Computed values

| Compound | Symmetry | Theory | K0 [GPa] |
|---|---|---|---|
| tetragonal PdSn2O6 | No. 136 | r2SCAN | 212 |
| Ca3IrN3 | Cmcm | r2SCAN | 98 |
| orthorhombic W13Mo3 | No. 38 | r2SCAN | 311 |
| monoclinic tin arsenide (SnAs) | No. 12 | r2SCAN+rVV10 | 34 |
| Cs2ICl5 | P21/m | r2SCAN | 10 |
| hexagonal PrAu3Tl2 | No. 194 | PBEsol | 80 |
| GdLuO2(O2) | Cm | r2SCAN | 160 |
| rhombohedral NiRhO3 | No. 148 | r2SCAN+U | 199 |